Simulation summary

With CCSD(T)//PBE0-D3(BJ), we obtain for the gas-phase reaction SnH2Me2 → SnH2Me + Me a bond dissociation enthalpy at 298 K of 290.6 kJ/mol.
With PBE0-D3(BJ), we obtain for the gas-phase reaction SeH(OSiMe3) → SeH + OSiMe3 (remark: not checked against measurements) a bond dissociation enthalpy at 298 K of 254.3 kJ/mol and a reaction entropy at 298 K and 1 bar of 147 J/(mol K).
Calculations on the gas-phase reaction WBr5 → WBr4 + Br with PBE0-D3(BJ) (remark: spin-orbit coupling is treated only roughly) yield a bond dissociation enthalpy at 298 K of 197.9 kJ/mol and a reaction entropy at 298 K and 1 bar of 134 J/(mol K).
Calculations on the gas-phase reaction Ni(CO)3(py) → Ni(CO)3 + pyridine (py: pyridine) with CCSD(T)//PBE0-D3(BJ) yield a bond dissociation enthalpy at 298 K of 91.5 kJ/mol.
With PBE0-D3(BJ), we obtain for the gas-phase reaction Ga(NH2)(NMe2)2 → Ga(NH2)(NMe2) + NMe2 (remark: not checked against measurements) a bond dissociation enthalpy at 298 K of 294.5 kJ/mol and a reaction entropy at 298 K and 1 bar of 195 J/(mol K).
Calculations on the gas-phase reaction HfH3 → HfH2 + H with CCSD(T)//PBE0-D3(BJ) (remark: not checked against measurements) yield a bond dissociation enthalpy at 298 K of 301.5 kJ/mol.
With CCSD(T)//PBE0-D3(BJ), we obtain for the gas-phase reaction Si(OMe)3(OtBu) → Si(OMe)3 + OtBu (remark: not checked against measurements) a bond dissociation enthalpy at 298 K of 534.4 kJ/mol.
Calculations on the gas-phase reaction LaCp2(iBu) → LaCp2 + iBu with ωB97M(2)//PBE0-D3(BJ) (remark: not checked against measurements) yield a bond dissociation enthalpy at 298 K of 265.0 kJ/mol.
Calculations on the gas-phase reaction GaMe2(hfac) → GaMe2 + hfac (hfac: hexafluoroacetylacetonato) with PBE0-D3(BJ) (remark: not checked against measurements) yield a bond dissociation enthalpy at 298 K of 466.7 kJ/mol and a reaction entropy at 298 K and 1 bar of 213 J/(mol K).
Calculations on the gas-phase reaction BiCl2Br → BiCl2 + Br with CCSD(T)//PBE0-D3(BJ) (remark: not checked against measurements) yield a bond dissociation enthalpy at 298 K of 245.8 kJ/mol.
With r²SCAN-D4//PBE0-D3(BJ), we obtain for the gas-phase reaction Si(OMe)3(OSiH3) → Si(OMe)2(OSiH3) + OMe (remark: not checked against measurements) a bond dissociation enthalpy at 298 K of 481.4 kJ/mol.
Calculations on the gas-phase reaction Mg(CF3)2 → Mg(CF3) + CF3 with ωB97M-V//PBE0-D3(BJ) (remark: not checked against measurements) yield a bond dissociation enthalpy at 298 K of 276.8 kJ/mol, a Gibbs energy of reaction at 298 K and 1 bar of 229 kJ/mol, a Gibbs energy of reaction at 500 K and 1 bar of 194 kJ/mol and a Gibbs energy of reaction at 700 K and 1 bar of 159 kJ/mol.
Calculations on the gas-phase reaction AlMe2(SiCl3) → AlMe2 + SiCl3 with CCSD(T)//PBE0-D3(BJ) (remark: not checked against measurements) yield a bond dissociation enthalpy at 298 K of 311.0 kJ/mol.
With ωB97M(2)//PBE0-D3(BJ), we obtain for the gas-phase reaction SnH2(OH2) → SnH2 + H2O (remark: not checked against measurements) a bond dissociation enthalpy at 298 K of 49.1 kJ/mol.
With ωB97M(2)//PBE0-D3(BJ), we obtain for the gas-phase reaction YCl2(SMe) → YCl2 + SMe (remark: not checked against measurements) a bond dissociation enthalpy at 298 K of 355.5 kJ/mol.
With CCSD(T)//PBE0-D3(BJ), we obtain for the gas-phase reaction ReF → Re + F (remark: a ground state's spin is unsure) a bond dissociation enthalpy at 298 K of 391.4 kJ/mol.
Calculations on the gas-phase reaction InH2Br → InH2 + Br with ωB97M(2)//PBE0-D3(BJ) (remark: not checked against measurements) yield a bond dissociation enthalpy at 298 K of 361.6 kJ/mol.
Calculations on the gas-phase reaction Re(SiH3)(CO)5 → Re(CO)5 + SiH3 with CCSD(T)//PBE0-D3(BJ) (remark: not checked against measurements) yield a bond dissociation enthalpy at 298 K of 291.6 kJ/mol.
Calculations on the gas-phase reaction Ga(NMe2)2(OiPr) → Ga(NMe2)2 + OiPr with r²SCAN-D4//PBE0-D3(BJ) (remark: not checked against measurements) yield a bond dissociation enthalpy at 298 K of 351.9 kJ/mol.
With r²SCAN-D4//PBE0-D3(BJ), we obtain for the gas-phase reaction SiF3(NEt2) → SiF3 + NEt2 (remark: not checked against measurements) a bond dissociation enthalpy at 298 K of 402.4 kJ/mol.
Calculations on the gas-phase reaction Fe(tfac)3 → Fe(tfac)2 + tfac (tfac: trifluoroacetylacetonato) with ωB97M(2)//PBE0-D3(BJ) (remark: not checked against measurements; a ground state's spin is unsure) yield a bond dissociation enthalpy at 298 K of 215.8 kJ/mol.
Calculations on the gas-phase reaction ZrCl3(hfac) → ZrCl3 + hfac (hfac: hexafluoroacetylacetonato) with ωB97M(2)//PBE0-D3(BJ) (remark: not checked against measurements) yield a bond dissociation enthalpy at 298 K of 494.7 kJ/mol.
Calculations on the gas-phase reaction InMe2(NHMe) → InMe2 + NHMe with ωB97M(2)//PBE0-D3(BJ) (remark: not checked against measurements) yield a bond dissociation enthalpy at 298 K of 295.3 kJ/mol.
With r²SCAN-D4//PBE0-D3(BJ), we obtain for the gas-phase reaction SnCl3(SMe) → SnCl3 + SMe (remark: not checked against measurements) a bond dissociation enthalpy at 298 K of 250.1 kJ/mol.